dinickel silicide [Pnma, orthorhombic], P bound to the Si vacancy, P coordinated by 9 Ni by RPBE on rescaled r2SCAN geometries (remark: not checked against measurements; the lowest interstitial has a host atom off its site, which may take a high barrier to reach; in the undisturbed crystal it would dissolve less, bind to vacancies more strongly and perhaps move faster) → ZPE-uncorrected E_bind(P_i–vacancy) with attraction taken as positive 4.48 eV, trapping energy of interstitial phosphorus at the vacancy (positive if trapping is favourable, including r2SCAN zero-point energy) 4.50 eV